First-principles data

r²SCAN+U gives tetragonal Mn1 O8 Se2 Zn1 (space group I-4m2) a hole mass (in the ab plane) of 7.2 m_e and a hole mass (along c) of 7.0 m_e.

DFT (r2SCAN) gives superfluorous phase B (Mg10Si3O14F4) a hole mass (along c) of 40 m_e.